Formula  Symmetry  Case  Functional  Remark  Surface formation energy [J/m2]
tetragonal AgCl2Li(110) surface  P4/mmm  5.3 Å thick film  DFT-PBE  doubtful: it includes the strain energy of another functional's geometry  0.0
trigonal HgN2Sn(11-20) surface  P3m1  3.5 Å thick film  DFT (LDA)  doubtful: it includes the strain energy of another functional's geometry  0.8
tetragonal N2OTi2Zr(110) surface  I4mm  10.9 Å thick film  DFT-PBE  doubtful: it includes the strain energy of another functional's geometry  1.0
GeSiO4  C2221  (110) surface, 10.2 Å film  DFT-PBE  -  1.0